Within r²SCAN+rVV10, an unsupported 8-cation-layer ZrO2 (100) slab cleaved from the tetragonal P42/nmc phase (clean surfaces, biaxial strain ε = +3%, indices of the 3.6 × 3.6 × 5.2 Å bulk cell) (remark: not checked against measurements; the film left that phase as it relaxed, and what it became depends on the search) is found to have a mean nearest-neighbor cation–anion distance in cation layer 1 from the surface (two-face average) of 2.121 angstrom, a mean nearest-neighbor cation–anion distance in cation layer 2 from the surface (two-face average) of 2.144 angstrom, a mean nearest-neighbor cation–anion distance in cation layer 3 from the surface (two-face average) of 2.118 angstrom and a mean nearest-neighbor cation–anion distance in cation layer 4 from the surface (two-face average) of 2.128 angstrom. a polar o-phase (Pca21) HfO2 (001) film with 8 layers of metal ions and vacuum on both sides (polar along c, 1×2 lateral cell, O²⁻ excess on the positive face and equal deficit on the negative face, each 1 per 52 Å²) was studied in r²SCAN+rVV10 (remark: not checked against measurements), where its average bond length in cation layer 1 from the positive polar surface equals 2.032 angstrom, its average bond length in cation layer 2 from the positive polar surface equals 2.124 angstrom, its average bond length in cation layer 3 from the positive polar surface equals 2.138 angstrom, its average bond length in cation layer 4 from the positive polar surface equals 2.132 angstrom, its average bond length in cation layer 5 from the positive polar surface equals 2.132 angstrom and its average bond length in cation layer 6 from the positive polar surface equals 2.131 angstrom. Within r²SCAN+rVV10, a free-standing (101) film of 12 cation layers cut from polar orthorhombic (Pca21) Hf0.5Zr0.5O2 (polar axis c, Hf and Zr in alternate planes, with 1 × (F⁻ added on the positive face and O replaced by F on the negative face) per 37 Å² cell) (remark: not checked against measurements) is found to have an average bond length in cation layer 1 from the positive polar surface of 2.065 angstrom, an average bond length in cation layer 2 from the positive polar surface of 2.162 angstrom, an average bond length in cation layer 3 from the positive polar surface of 2.152 angstrom, an average bond length in cation layer 4 from the positive polar surface of 2.143 angstrom, an average bond length in cation layer 5 from the positive polar surface of 2.141 angstrom and an average bond length in cation layer 6 from the positive polar surface of 2.140 angstrom.